Simulation summary

HfNiAuAl (P-3m1), Ta substituting for Hf, 1 in 8 by optB88-vdW (remark: doubtful: it includes the strain energy of another functional's geometry) → ΔE_sub 1.36 eV
rhombohedral Ca2PtNi3 (R-3m), Ba(Ca) defect, substituted fraction x = 1/8 by DFT (LDA) (remark: doubtful: it includes the strain energy of another functional's geometry) → ΔE_sub 1.11 eV
4H-stannic sulfide, Te(Sn) defect, substituted fraction x = 1/18 by r²SCAN+D3(BJ) → ΔE_sub 1.90 eV
trigonal Hg4SSe3 (P3m1), Sb(S) defect, substituted fraction x = 1/4 by DFT (LDA) (remark: doubtful: it includes the strain energy of another functional's geometry) → ΔE_sub 1.60 eV
TiSn3S7Se (R3m), I substituting for S (site 3 of 3), 1 in 14 by DFT (LDA) → ΔE_sub -0.30 eV
Ta4FeP (P4/mcc), Pt substituting for Fe, 1 in 4 by vdW-DF-cx (remark: doubtful: it includes the strain energy of another functional's geometry) → ΔE_sub -0.39 eV
trigonal Cu2HfAs2 (P-3m1), S(As) defect, substituted fraction x = 1/18 by PET-OMat-S (machine-learned potential) → ΔE_sub -0.30 eV
tetragonal FrNa2SbS4 (I-42m), Sn(Sb) defect, substituted fraction x = 1/4 by DFT (LDA) (remark: doubtful: it includes the strain energy of another functional's geometry) → ΔE_sub 0.53 eV